ordered W$_{0.8}$Mo$_{0.2}$N (Amm2); r2SCAN+SOC; enthalpy of formation -0.19 eV/atom
AgSbO3 (R-3c); MACE-MPA-0 (machine-learned potential); enthalpy of formation -1.04 eV/atom
C-type Gd$_{2}$O$_{3}$; SevenNet-0+D3(BJ) (machine-learned potential); enthalpy of formation -3.59 eV/atom [measured: formation enthalpy -1819.6 kJ/mol, or -3.7718 eV/atom (298.15 K)]
HgZnS2 (R3m); MACE-MPA-0 (machine-learned potential); enthalpy of formation -0.44 eV/atom
W$_{2}$MoS$_{6}$ (Cm), two-dimensional crystal, 1-layer-thick film; MACE-MPA-0+D3(BJ) (machine-learned potential); enthalpy of formation -0.87 eV/atom
BaSr2CdGe4Si (Cm); BLYP (remark: doubtful: it includes the strain energy of another functional's geometry); enthalpy of formation -0.33 eV/atom
Ta$_{2}$O$_{5}$ (Pbam); SevenNet-0+D3(BJ) (machine-learned potential) (remark: doubtful: it relaxed to a cell whose proportions differ from the given one's by over 8%); enthalpy of formation -2.77 eV/atom [measured: Ta2O5 (phase not stated): formation enthalpy -2089.2 kJ/mol, or -3.0933 eV/atom]
MgZn$_{5}$O$_{6}$ (Cm); AM05; enthalpy of formation -1.74 eV/atom
Si2CGe (Pmn21); PET-OMat-S (machine-learned potential); enthalpy of formation 0.16 eV/atom
AgInI$_{4}$ (P2/m), two-dimensional crystal, 1-layer-thick film; MACE-MPA-0+D3(BJ) (machine-learned potential); enthalpy of formation -0.63 eV/atom
Hf$_{3}$Zr$_{2}$C$_{2}$N$_{3}$ (R3m); MACE-MPA-0 (machine-learned potential); enthalpy of formation -1.50 eV/atom
LiAgTaNbO$_{6}$ (C2); DFT-PBE; enthalpy of formation -2.27 eV/atom
ordered Cd$_{0.25}$Hg$_{0.25}$Zn$_{0.5}$Se$_{0.25}$S$_{0.75}$ (Pm); MACE-MPA-0+D3(BJ) (machine-learned potential); enthalpy of formation -0.58 eV/atom
ordered Cs$_{1.5}$Rb$_{0.5}$LiInCl$_{6}$ (R3m); vdW-DF; enthalpy of formation -2.03 eV/atom
rock-salt TlBr (Fm$\bar{3}$m); DFT-PBEsol; enthalpy of formation -0.89 eV/atom [measured: TlBr (Pm-3m): formation enthalpy -41.4 kcal/mol (single crystal, 298 K)]
RbGeCl$_{3}$ (P2$_{1}$/m); DFT-PBE (remark: doubtful: it includes the strain energy of another functional's geometry); enthalpy of formation -1.34 eV/atom